Simulation summary

## (101)-oriented alpha-cristobalite SiO$_{2}$ with 4.9 Q3 Si-OH surface sites per nm², band of the rock of CH3 bonded to C (mixed with the C-C stretch of CH2 bonded to C and Si; skeletal bend at Si bonded to C, two Cl and O; the lower in wavenumber of 2 such; one mode per cell) at the reacting site after the step O-H* + Si(nPr)Cl3 → O-Si(nPr)Cl2* + HCl, simulation cell of 1.6 nm²
rev-vdW-DF2 results
remark: such values missed their lab check in r2SCAN+rVV10; the product may have lower forms
harmonic wavenumber: 887 cm-1

## clean, 2×1-reconstructed (001) face of silicon, band of the Si-H stretch of SiH bonded to three Si (one mode per cell) at the reacting site after the step Si2H6(g) → Si2H5* + H* (at neighbouring atoms of two dimers in one row (bare Si and bare Ge)), simulation cell of 2.4 nm²
r2SCAN+rVV10 results
remark: the product may have lower forms
harmonic wavenumber: 2147 cm-1
anharmonic wavenumber (Morse estimate): 2066 cm-1
harmonic wavenumber with D in place of H: 1544 cm-1

## hydroxylated m-HfO$_{2}$($\bar{1}$11) with 2.3 terminal and 2.3 bridging OH groups per nm², band of the O-H stretch of hydrogen-bonded OH bonded to two Hf (2 modes per cell) at the reacting site before the step O-H* + HfCl4 → O-HfCl3* + HCl, simulation cell of 1.3 nm²
r2SCAN+rVV10 results
remark: such values missed their lab check in r2SCAN+rVV10
harmonic wavenumber (intensity-weighted mean): 3113 cm-1
harmonic wavenumber with D in place of H: 2271 cm-1

## β-Si$_{3}$N$_{4}$(0001) with surface densities of 6.0 nm⁻² for NH$_{2}$ and 6.0 nm⁻² for NH, band of the rock of NH2 bonded to Si (one mode per cell) at the reacting site after the step N-H* + SiMe2(NMe2)2 → N-SiMe2(NMe2)* + HNMe2, simulation cell of 1.5 nm²
r2SCAN+rVV10 results
remark: such values missed their lab check in r2SCAN+rVV10; the product may have lower forms
harmonic wavenumber: 904 cm-1
harmonic wavenumber with D in place of H: 724 cm-1